Task: estimate the r2SCAN+rVV10 result for Pa<sub>3</sub>NaCs<sub>4</sub>Se<sub>8</sub> [R-3m].
Answer: Cs 5p PDOS per atom integrated over occupied states 6.0, VBM-referenced center of mass of the occupied Cs 5p partial DOS -10.22 eV, Pa 6d PDOS per atom integrated over occupied states 2.3, Pa 5f PDOS per atom integrated over occupied states 1.8, VBM-referenced center of mass of the occupied Pa 5f partial DOS -1.06 eV and Se 4p PDOS per atom integrated over occupied states 4.7